DFT results

Within DFT (r2SCAN), MgO in Fm-3m, no. 225 (+1.6% uniaxial strain along [110]) is found to have a lowest optical phonon at the zone centre (negative if imaginary) of 374.3 cm⁻¹.

Within MACE-MPA-0 (machine-learned potential), Mg$_2$SeTe$_3$Zn$_2$ in Cm, no. 8 (remark: without LO-TO splitting) is found to have a highest zone-center phonon frequency of 267 cm-1.